With r2SCAN, we obtain for the Cr-Fe-Al compound CrFeAl2 (No. 225) a formation energy from the elements of -0.2 eV/atom.
With r2SCAN+U fit to orders, we obtain for cubic CsFeO2 (transition: Néel) a paramagnetic Curie temperature θp by total-energy mapping of magnetic orders of -1680 K, a magnon bandwidth W from a fit to the energies of magnetic configurations of 156 meV and a spin-wave velocity (total-energy mapping) of 50.6 km/s.
Calculations on the lutetium tin telluride Lu2SnTe4 (No. 12) with r2SCAN+rVV10 yield a theoretical smallest direct gap of 1.10 eV.
Calculations on IS4TaTl4 (No. 173) with r2SCAN+rVV10 yield a formation energy from the elements of -0.7 eV/atom.
With HSE06, we obtain for Li2ZnO2 (P21/c) a theoretical smallest direct gap of 4.40 eV.
Calculations on the lithium bismuth oxide LiBi3O6 (No. 14) with HSE06 yield a theoretical smallest direct gap of 2.86 eV.
Calculations on GdPt2Si2 (P4/nmm) with r2SCAN yield a shear modulus G of 45 GPa and a Young's modulus (Y) of 124 GPa.
Calculations on IrO6ScSr2 double perovskite with r2SCAN yield a maximum on-site magnetic moment of 0.84 μB, a μ0M of 0.18 T, an abs(P(EF)) of 100 % and an energy gain of the FM state over the most stable alternative spin configuration of 24 meV per magnetic atom.
With PBE, we obtain for the Ta-In compound Ta5In (No. 123) a formation energy from the elements of 0.0 eV/atom.
With PBE+U linear response, Monte Carlo, we obtain for Sr2CrRuO6 (R-3) (transition: Curie) a Curie temperature from linear response of 484 K.
Calculations on the potassium silver rhodium fluoride K2AgRhF6 (No. 9) (element: K, temperature: 600, vacancies: 2) with PET-MAD, by classical dynamics yield a log10 of the K tracer diffusion coefficient (or its upper bound) at 600 K with 2% K vacancies, from MD with a universal interatomic potential of -6.54 cm²/s, a base-10 logarithm of the potassium ion conductivity (or its upper limit) at 600 K with 2% vacancies on the potassium sublattice from molecular dynamics using a universal machine-learning potential of -1.78 S/cm and an Arrhenius activation energy of potassium diffusivity with 2% of potassium sites unoccupied from MD simulations using a foundation potential of 0.28 eV.
With PBE, we obtain for the sodium oxide NaO (No. 189) a formation energy from the elements of -1.1 eV/atom. In the lab, it shows a formation enthalpy of -505 kJ/mol for Na2O2 (298 K).
Calculations on Mn2Cl5 (Cc) with r2SCAN+U+rVV10 yield a net spin moment of 0.0 μ_B/atom.
With r2SCAN, we obtain for the potassium niobium hydride K2NbH6 (No. 189) a theoretical density of 2.70 g/cm^3, a decomposition energy ΔEd (compound minus competing phases) of 55 meV/atom and a cohesive energy of 2.69 eV/atom.
With PBE0, we obtain for BaF6Si (No. 225) a theoretical band gap Eg of 9.8 eV.
Calculations on the manganese iron aluminum boride MnFeAlB2 (No. 38) with PBE yield a theoretical density of 5.76 g/cm^3, a decomposition energy ΔEd (compound minus competing phases) of 1 meV/atom, a cohesive energy of 5.38 eV/atom and a density of states at the Fermi level of 0.25 per eV per atom.